First-principles data

compound, case, theory, remark, mean length of the stretching bonds [Å]
(101)-oriented alpha-cristobalite SiO2 with 4.9 Q3 Si-OH surface sites per nm², "band of the C-C stretch of CH bonded to two C and Hf (mixed with the skeletal bend at HfH bonded to five C, N and O; the lower in wavenumber of 2 such; one mode per cell) at the reacting site after the step O-Hf(C5H5)(NMe2)2* → O-HfH(C5H5)(NMe2)* + MeN=CH2 (earlier: HfCp(NMe2)3 binds at O-H and loses NMe2 as HNMe2), 1.6 nm² cell", PBEsol, the product may have lower forms, 1.419